Simulation summary

Calculations on TaPd4Cu in C2/m, no. 12 with r2SCAN meta-GGA yield a lightness (L*) of 80, a CIELAB red-green coordinate a* of 1, a yellowness (b*) of 3 and a metric chroma C*ab of 3.

Calculations on PtHg in P4/mmm with r2SCAN meta-GGA yield a lightness (L*) of 77, a CIELAB red-green coordinate a* of 3, a yellowness (b*) of 3 and a metric chroma C*ab of 5.

With r2SCAN meta-GGA, we obtain for TiCuZn in P-62m, no. 189 a lightness (L*) of 81, a CIELAB red-green coordinate a* of -1, a yellowness (b*) of 5 and a metric chroma C*ab of 5.

Calculations on Cu2Sn3 in P63/mmc, no. 194 with r2SCAN meta-GGA yield a lightness (L*) of 91, a CIELAB red-green coordinate a* of 0.00, a yellowness (b*) of 5 and a metric chroma C*ab of 5.

Calculations on Sr4GeP in P4/mmm, no. 123 with r2SCAN meta-GGA yield a lightness (L*) of 61, a CIELAB red-green coordinate a* of 3, a yellowness (b*) of -3 and a metric chroma C*ab of 4.

Calculations on MgZn2-type YRe2 with r2SCAN meta-GGA yield a lightness (L*) of 82, a CIELAB red-green coordinate a* of 1, a yellowness (b*) of 5 and a metric chroma C*ab of 5.

Calculations on NiSnAs in Pmn21, no. 31 with r2SCAN meta-GGA yield a lightness (L*) of 82, a CIELAB red-green coordinate a* of 1, a yellowness (b*) of 1 and a metric chroma C*ab of 2.

With r2SCAN meta-GGA, we obtain for MgHfRuPt in F-43m a lightness (L*) of 73, a CIELAB red-green coordinate a* of 4, a yellowness (b*) of 6 and a metric chroma C*ab of 7.

Calculations on Ti4NbN in C2/c, no. 15 with r2SCAN meta-GGA yield a lightness (L*) of 78, a CIELAB red-green coordinate a* of -1, a yellowness (b*) of 3 and a metric chroma C*ab of 3.

With r2SCAN meta-GGA, we obtain for MgV2Ni9 in P4/mmm, no. 123 a lightness (L*) of 87, a CIELAB red-green coordinate a* of -1, a yellowness (b*) of 1 and a metric chroma C*ab of 1.

With r2SCAN meta-GGA, we obtain for HfZn3 in R-3m, no. 166 a lightness (L*) of 79, a CIELAB red-green coordinate a* of 0.00, a yellowness (b*) of 9 and a metric chroma C*ab of 9.

Calculations on Sc2MgPt4In in P4/mmm, no. 123 with r2SCAN meta-GGA yield a lightness (L*) of 79, a CIELAB red-green coordinate a* of 9, a yellowness (b*) of 23 and a metric chroma C*ab of 25.

Calculations on SrIrSb2 in Cmcm, no. 63 with r²SCAN+rVV10 yield a lightness (L*) of 71, a CIELAB red-green coordinate a* of -1, a yellowness (b*) of 1 and a metric chroma C*ab of 1.

With r2SCAN meta-GGA, we obtain for W2RhPt5 in Amm2, no. 38 a lightness (L*) of 81, a CIELAB red-green coordinate a* of 2, a yellowness (b*) of -2 and a metric chroma C*ab of 3.

Calculations on Cu3Au3Ga2 in R32, no. 155 with r2SCAN meta-GGA yield a lightness (L*) of 88, a CIELAB red-green coordinate a* of -1, a yellowness (b*) of 6 and a metric chroma C*ab of 6.

With r2SCAN meta-GGA, we obtain for BiZr2O2 in I4/mmm, no. 139 a lightness (L*) of 68, a CIELAB red-green coordinate a* of -4, a yellowness (b*) of -2 and a metric chroma C*ab of 5.